formula; system; functional; remark; reaction energy for chemisorption from the gas, with reaction at the surface (negative = exothermic) [eV]
acetic acid adsorbed on fluorinated bixbyite Y2O3(111), with 9.3 F per nm²; coverage 0.52 per nm², reacted: split into C2H3O2 (on Y) and H (on O), 1 O-H bond opened; r²SCAN+rVV10; "not checked against measurements; one of several forms of this termination; other products may be lower"; -1.73
SiBr4 adsorbed on bare monoclinic ZrO2(-111); coverage 0.75 per nm², reacted: split into SiBr3 (on O and Zr) and Br (on Zr), 1 Br-Si bond opened; ωB97M-V//r²SCAN+rVV10; "not checked against measurements; other products may be lower"; -3.34
Ta(NtBu)(NEt2)3 adsorbed on hydroxylated β-Ga2O3(010), with 5.8 terminal OH and 5.8 bridging OH per nm²; coverage 0.49 per nm², reacted: TaC16H40N4 (with H from the surface, on O); r²SCAN+rVV10; "not checked against measurements; other products may be lower"; -2.12
SiH3(NiPr2) adsorbed on hydroxylated wurtzite ZnO(0001), with 5.6 bridging OH per nm²; coverage 0.92 per nm², reacted: split into SiC6H16N (on O) and H (on Zn), 1 Si-H bond opened; ωB97M-V//r²SCAN+rVV10; "not checked against measurements; the slab has an unscreened polarization field; other products may be lower"; -2.07
HBr adsorbed on bare TiC(100); coverage 0.82 per nm², reacted: split into Br (on Ti) and H (on C), 1 Br-H bond opened; r²SCAN+rVV10; "this method missed its lab check; other products may be lower"; -1.69
SiMe3(NMe2) adsorbed on bare diamond(100), with symmetric dimers (2×1); coverage 0.99 per nm², reacted: split into SiC4H12N (on C) and CH3 (on C), 1 Si-C bond opened; HSE06-D3//r²SCAN+rVV10; "the same calculation in r2SCAN+rVV10 missed its lab check; other products may be lower"; -3.63
Si2Cl6 adsorbed on bare β-Si3N4(0001); coverage 0.67 per nm², reacted: split into Si2Cl4 (on N and Si) and 2 × Cl (on Si), 3 Si-Cl bonds opened and 1 Si-Cl bond formed; r²SCAN+rVV10; "not checked against measurements; the surface is metastable, as it has a lower form; other products may be lower"; -7.29
SiH2Cl2 on hydroxylated α-Al2O3 (1-102) with 4.1 on-top OH and 4.1 bridging OH groups per nm²; coverage 0.82 per nm², reacted: split into SiH2Cl (on O) and Cl (on Al), 1 Si-Cl bond opened; r²SCAN+rVV10; "not checked against measurements; other products may be lower"; -1.84
HBr adsorbed on zinc-blende ZnS(110), with one H2S for each top Zn, a third of them split into SH and H; coverage 0.82 per nm², reacted: split into Br (on Zn) and H (on S), 1 Br-H bond opened; rev-vdW-DF2//r²SCAN+rVV10; "not checked against measurements; other products may be lower"; -0.64
SiH2I2 adsorbed on bare Ni(111); coverage 1.20 per nm², reacted: split into SiH2 (on Ni) and 2 × I (on Ni), 2 I-Si bonds opened; r²SCAN+rVV10; "this method missed its lab check; other products may be lower"; -4.24
F2 on the (101) face of fluorinated anatase TiO2 with 5.2 terminal F and 5.2 bridging F per nm²; coverage 0.86 per nm², reacted: split into 2 × F (on Ti), 1 F-F bond opened; ωB97M-V//r²SCAN+rVV10; "not checked against measurements; other products may be lower"; 0.33
CF2/a-Ta2O5 with 4.7 surface OH groups per nm²; coverage 0.79 per nm², reacted: CHF2 (with H from the surface, on O); RPBE-D3//r²SCAN+rVV10; "not checked against measurements; one small patch, and a learned potential made the glass; the surface is metastable, as it has a lower form; other products may be lower"; -3.06